DFT results

[PBEsol on HSE06 geometries] monoclinic zirconium oxide in P2_1/c, monoclinic, Cl–vacancy defect pair (Cl_O–Vac_O), charge -2, spin 1/2, on the O site with 4 Zr at a mean 2.21 Å and the O site with 3 Zr at a mean 2.09 Å, about C1 symmetry, nucleus: Zr with 6 O at 2.08 to 2.28 Å, 3.28 Å from the atom with the most spin (remark: hardly checked against measurements for such a metal; much of the isotropic part may be the PAW potential's error; the isotropic part is numerically unsure by about 3 MHz; the orbital term is left out, and may be large; the isotropic part lacks core polarization): isotropic component of the ⁹¹Zr hyperfine tensor = -1.93 MHz